DFT results

AgAuIn (R3m) by MACE-MPA-0 (machine-learned potential) => incompressibility 63 GPa
SeTe3 (Im-3m) by SevenNet-l3i5 (machine-learned potential) => incompressibility 58 GPa
Ge2Si3Sn (Cm) by PET-OMat-S (machine-learned potential) => incompressibility 63 GPa
LaLi4Rb (P6/mmm) by PET-OMat-S (machine-learned potential) => incompressibility 9 GPa
As2Br3Mg6P (R32) by PET-OMAD-S (machine-learned potential) => incompressibility 44 GPa
ordered Mo0.25W0.75O3 (Im-3m) by CHGNet 0.3.0 (machine-learned potential) => incompressibility 189 GPa
C5Ge3 (P-43m) by DFT-PBE => incompressibility 206 GPa
CoScSn (Fmmm) by SevenNet-0 (machine-learned potential) (remark: doubtful: it relaxed to a cell whose proportions differ from the given one's by over 8%) => incompressibility 82 GPa
ordered Sc0.5In0.5N (P2/m) by SevenNet-l3i5 (machine-learned potential) => incompressibility 178 GPa
WMoSe2Te2 (Pmn21) by PET-OMat-S+D3(BJ) (machine-learned potential) => incompressibility 53 GPa
InGa3Se4 (P21/m) by PBE+D3(BJ) => incompressibility 29 GPa
PdNi3Si4 (P21/m) by DFT-PBE => incompressibility 161 GPa